{"compound": "RhPtYLa", "space_group": "Amm2", "method": "r2SCAN meta-GGA", "calculated density [g/cc]": 9.495, "average nearest-neighbor distance ⟨dNN⟩ [Å]": 2.909, "unit cell dimension a [Å]": 4.238, "lattice parameter b [Å]": 3.903, "c-axis length [Å]": 11.12, "mean bond length between the Rh site and its 9 nearest neighbours [Å]": 2.991}
{"compound": "BaAs2", "space_group": "P21/m", "method": "r2SCAN meta-GGA", "calculated density [g/cc]": 5.429, "average nearest-neighbor distance ⟨dNN⟩ [Å]": 2.789, "unit cell dimension a [Å]": 4.880, "lattice parameter b [Å]": 3.967, "c-axis length [Å]": 9.183, "conventional-cell β [degrees]": 98.83}
{"compound": "B5P2AsSb2", "space_group": "R3m", "method": "r2SCAN meta-GGA", "calculated density [g/cc]": 4.940, "average nearest-neighbor distance ⟨dNN⟩ [Å]": 2.042, "unit cell dimension a [Å]": 3.454, "c-axis length [Å]": 42.40, "mean bond length between the B site and its 4 nearest neighbours [Å]": 2.119}
{"compound": "Al2Ga2PbBaSe8", "space_group": "P422", "method": "HSE06 hybrid DFT", "calculated density [g/cc]": 4.970, "average nearest-neighbor distance ⟨dNN⟩ [Å]": 2.534, "unit cell dimension a [Å]": 7.915, "c-axis length [Å]": 6.239, "average distance from Pb to its 8 nearest neighbors [Å]": 3.281, "average distance from Ba to its 8 nearest neighbors [Å]": 3.380}
{"compound": "Ba3TiS4O", "space_group": "R3m", "method": "HSE06 hybrid DFT", "calculated density [g/cc]": 3.766, "average nearest-neighbor distance ⟨dNN⟩ [Å]": 2.456, "unit cell dimension a [Å]": 9.393, "c-axis length [Å]": 10.46, "mean distance between the Ti site and its first-shell neighbors [Å]": 1.726}
{"compound": "V3SnC2Ge2", "space_group": "Pmm2", "method": "DFT (PBEsol)", "calculated density [g/cc]": 5.463, "average nearest-neighbor distance ⟨dNN⟩ [Å]": 2.084, "unit cell dimension a [Å]": 3.376, "lattice parameter b [Å]": 3.407, "c-axis length [Å]": 11.65, "mean bond length between the V site and its 2 nearest neighbours [Å]": 1.891}
{"compound": "PbInFe2", "space_group": "Imm2", "method": "r2SCAN meta-GGA", "calculated density [g/cc]": 9.280, "average nearest-neighbor distance ⟨dNN⟩ [Å]": 2.704, "unit cell dimension a [Å]": 5.381, "lattice parameter b [Å]": 9.276, "c-axis length [Å]": 9.329, "average distance from In to its 6 nearest neighbors [Å]": 2.787}
{"compound": "PbZrO4", "space_group": "Cmmm", "method": "r2SCAN meta-GGA", "calculated density [g/cc]": 7.419, "average nearest-neighbor distance ⟨dNN⟩ [Å]": 2.118, "unit cell dimension a [Å]": 6.981, "lattice parameter b [Å]": 7.022, "c-axis length [Å]": 3.309, "mean bond length between the Pb site and its 6 nearest neighbours [Å]": 2.175}
{"compound": "Bi4InTl3Ba4", "space_group": "Cm", "method": "r2SCAN meta-GGA", "calculated density [g/cc]": 7.226, "average nearest-neighbor distance ⟨dNN⟩ [Å]": 3.276, "unit cell dimension a [Å]": 24.24, "lattice parameter b [Å]": 4.978, "c-axis length [Å]": 8.612, "conventional-cell β [degrees]": 110.8}
{"compound": "Cu6RhPt", "space_group": "P4/mmm", "method": "r2SCAN meta-GGA", "calculated density [g/cc]": 11.45, "average nearest-neighbor distance ⟨dNN⟩ [Å]": 2.583, "unit cell dimension a [Å]": 3.669, "c-axis length [Å]": 7.322, "mean bond length between the Rh site and its 12 nearest neighbours [Å]": 2.584}
{"compound": "PtIrSi2", "space_group": "Pmc2_1", "method": "r2SCAN meta-GGA", "calculated density [g/cc]": 12.58, "average nearest-neighbor distance ⟨dNN⟩ [Å]": 2.402, "unit cell dimension a [Å]": 3.545, "lattice parameter b [Å]": 6.047, "c-axis length [Å]": 5.460, "mean bond length between the Ir site and its 10 nearest neighbours [Å]": 2.636}
{"compound": "W2HfTiN4", "space_group": "Pmm2", "method": "r2SCAN meta-GGA", "calculated density [g/cc]": 12.92, "average nearest-neighbor distance ⟨dNN⟩ [Å]": 2.177, "unit cell dimension a [Å]": 2.839, "lattice parameter b [Å]": 2.925, "c-axis length [Å]": 10.06, "mean bond length between the Hf site and its 6 nearest neighbours [Å]": 2.239}
{"compound": "LuNiSiN", "space_group": "P4/nmm", "method": "r2SCAN meta-GGA", "calculated density [g/cc]": 8.854, "average nearest-neighbor distance ⟨dNN⟩ [Å]": 1.988, "unit cell dimension a [Å]": 3.562, "c-axis length [Å]": 8.151, "mean bond length between the Lu site and its 5 nearest neighbours [Å]": 2.468}
{"compound": "IrZrLiSi", "space_group": "F-43m", "method": "r2SCAN meta-GGA", "calculated density [g/cc]": 8.948, "average nearest-neighbor distance ⟨dNN⟩ [Å]": 2.677, "unit cell dimension a [Å]": 6.183, "mean bond length between the Si site and its 8 nearest neighbours [Å]": 2.677}
{"compound": "CaGeF6", "space_group": "Fm-3m", "method": "r2SCAN meta-GGA", "remark": "doubtful: two programs disagree under PBEsol", "calculated density [g/cc]": 2.853}
{"compound": "ZnSiO3", "space_group": "Pm-3m", "method": "HSE06 hybrid DFT", "calculated density [g/cc]": 5.498, "average nearest-neighbor distance ⟨dNN⟩ [Å]": 1.893, "unit cell dimension a [Å]": 3.496, "mean bond length between the Zn site and its 12 nearest neighbours [Å]": 2.472, "lab value": "ZnSiO3 (amorphous): density = 3.86 g/cm³ (glass)"}
{"compound": "KLaSi2O6", "space_group": "Fm-3m", "method": "HSE06 hybrid DFT", "calculated density [g/cc]": 5.637, "average nearest-neighbor distance ⟨dNN⟩ [Å]": 1.976, "unit cell dimension a [Å]": 7.300, "mean bond length between the Si site and its 6 nearest neighbours [Å]": 1.825}
{"compound": "Pb3La6O2", "space_group": "I4/mmm", "method": "r2SCAN meta-GGA", "calculated density [g/cc]": 7.554, "average nearest-neighbor distance ⟨dNN⟩ [Å]": 2.730, "unit cell dimension a [Å]": 4.941, "c-axis length [Å]": 26.78, "mean distance between the Pb site and its first-shell neighbors [Å]": 3.459}
{"compound": "Ta4AsP3", "space_group": "Cm", "method": "r2SCAN meta-GGA", "calculated density [g/cc]": 11.48, "average nearest-neighbor distance ⟨dNN⟩ [Å]": 2.536, "unit cell dimension a [Å]": 11.95, "lattice parameter b [Å]": 3.341, "c-axis length [Å]": 6.732, "conventional-cell β [degrees]": 106.3}
{"compound": "YAg2RbCl6", "space_group": "R-3", "method": "r2SCAN meta-GGA", "calculated density [g/cc]": 3.164, "average nearest-neighbor distance ⟨dNN⟩ [Å]": 2.735, "unit cell dimension a [Å]": 6.826, "c-axis length [Å]": 23.52, "mean bond length between the Rb site and its 6 nearest neighbours [Å]": 3.318}
{"compound": "Ga3ScN3As", "space_group": "P3m1", "method": "r2SCAN meta-GGA", "calculated density [g/cc]": 5.265, "average nearest-neighbor distance ⟨dNN⟩ [Å]": 2.039, "unit cell dimension a [Å]": 3.470, "c-axis length [Å]": 11.22, "mean bond length between the Sc site and its 4 nearest neighbours [Å]": 2.092}
{"compound": "MgK2GeSeS3", "space_group": "Cm", "method": "r2SCAN meta-GGA", "calculated density [g/cc]": 2.932, "average nearest-neighbor distance ⟨dNN⟩ [Å]": 2.536, "unit cell dimension a [Å]": 6.469, "lattice parameter b [Å]": 11.14, "c-axis length [Å]": 6.360, "conventional-cell β [degrees]": 120.0}
{"compound": "ZnVBr4", "space_group": "C2/m", "method": "r2SCAN+D3(BJ)", "remark": "not the ground state", "calculated density [g/cc]": 4.773, "average nearest-neighbor distance ⟨dNN⟩ [Å]": 2.617, "unit cell dimension a [Å]": 13.95, "lattice parameter b [Å]": 3.765, "c-axis length [Å]": 6.525, "conventional-cell β [degrees]": 117.8}
{"compound": "AgScSe2", "space_group": "R-3m", "method": "HSE06 hybrid DFT", "calculated density [g/cc]": 4.833, "average nearest-neighbor distance ⟨dNN⟩ [Å]": 2.532, "unit cell dimension a [Å]": 3.967, "c-axis length [Å]": 23.51, "mean bond length between the Sc site and its 6 nearest neighbours [Å]": 2.708, "lab value": "AgScSe2 (orthorhombic, AgErSe2 type, P212121): density = 5.33 g/cm³ (X-ray density)"}
{"compound": "ZrK3NaSe4", "space_group": "P-43m", "method": "r2SCAN meta-GGA", "calculated density [g/cc]": 1.981, "average nearest-neighbor distance ⟨dNN⟩ [Å]": 2.933, "unit cell dimension a [Å]": 7.713, "mean bond length between the K site and its 4 nearest neighbours [Å]": 3.166}
{"compound": "Cd2Si2AsSb3", "space_group": "C2", "method": "r2SCAN meta-GGA", "calculated density [g/cc]": 5.227, "average nearest-neighbor distance ⟨dNN⟩ [Å]": 2.535, "unit cell dimension a [Å]": 13.21, "lattice parameter b [Å]": 6.273, "c-axis length [Å]": 6.212, "conventional-cell β [degrees]": 117.1}
{"compound": "HgO", "space_group": "R3m", "method": "r2SCAN meta-GGA", "calculated density [g/cc]": 10.37, "average nearest-neighbor distance ⟨dNN⟩ [Å]": 2.221, "unit cell dimension a [Å]": 3.793, "mean bond length between the Hg site and its 4 nearest neighbours [Å]": 2.269, "lab value": "HgO (montroydite, Pnma): density = 11.209 g/cm³ (calculated from X-ray cell)"}
{"compound": "ZnHf4O2S", "space_group": "P-6m2", "method": "r2SCAN meta-GGA", "calculated density [g/cc]": 11.83, "average nearest-neighbor distance ⟨dNN⟩ [Å]": 2.422, "unit cell dimension a [Å]": 3.127, "c-axis length [Å]": 13.97, "mean bond length between the O site and its 6 nearest neighbours [Å]": 2.325}
{"compound": "MoW3O6", "space_group": "R3", "method": "r2SCAN meta-GGA", "calculated density [g/cc]": 11.71, "average nearest-neighbor distance ⟨dNN⟩ [Å]": 2.061, "unit cell dimension a [Å]": 4.615, "c-axis length [Å]": 17.15, "average distance from Mo to its 6 nearest neighbors [Å]": 2.111, "average distance from W to its 6 nearest neighbors [Å]": 2.094}
{"compound": "RbLiGeF6", "space_group": "P312", "method": "r2SCAN meta-GGA", "calculated density [g/cc]": 3.341, "average nearest-neighbor distance ⟨dNN⟩ [Å]": 1.940, "unit cell dimension a [Å]": 5.132, "c-axis length [Å]": 6.080, "mean bond length between the Ge site and its 6 nearest neighbours [Å]": 1.806}
{"compound": "InSc2Li", "space_group": "Cmcm", "method": "r2SCAN meta-GGA", "calculated density [g/cc]": 4.072, "average nearest-neighbor distance ⟨dNN⟩ [Å]": 3.013, "unit cell dimension a [Å]": 6.676, "lattice parameter b [Å]": 10.41, "c-axis length [Å]": 4.966, "mean bond length between the Li site and its 12 nearest neighbours [Å]": 3.128}
{"compound": "GaZn3ScS6", "space_group": "R3m", "method": "r2SCAN meta-GGA", "calculated density [g/cc]": 3.744, "average nearest-neighbor distance ⟨dNN⟩ [Å]": 2.333, "unit cell dimension a [Å]": 3.794, "c-axis length [Å]": 53.70}